First-principles data

sulfur migration pathway from O via Si⁴⁺ to O-site S around site 144 in amorphous SiO<sub>2</sub> (model A, Si–O–Si angles of 174° and 131°) by HSE06 => defect formation energy E<sub>form</sub>, taking the atom in crystalline silicon as the reference 2.41 eV, energy difference for the hop (final minus initial) -2.36 eV, E<sub>m</sub> 0.113 eV
O–Si(IV)–O migration pathway of silicon at the interface between (110) silicon and SiO<sub>2</sub> at a strain of -4.0% (model C, around site 29, 155° and 155° Si–O–Si angles) by PET-MAD (a learned potential) => defect formation energy E<sub>form</sub>, taking the atom in crystalline silicon as the reference 5.55 eV, E<sub>m</sub> 0.638 eV
O–Si⁴⁺–O hop of N around site 105 (∠Si–O–Si = 144° and 167°) in a-SiO<sub>2</sub> with one V<sub>O</sub> at strain ε = +1.0% by PET-MAD (a learned potential) => defect formation energy E<sub>form</sub>, taking the atom in crystalline silicon as the reference 3.91 eV, energy difference for the hop (final minus initial) -0.850 eV
Pb hopping along Si⁰-Si¹⁺-CH2(for O) at a Si(110)/SiO2 interface, model C (entry 45: Si-Si 2.39 Å, Si-O-Si 141°) at +5.0% strain by PET-MAD (a learned potential) => defect formation energy E<sub>form</sub>, taking the atom in crystalline silicon as the reference 2.81 eV, energy difference for the hop (final minus initial) -1.76 eV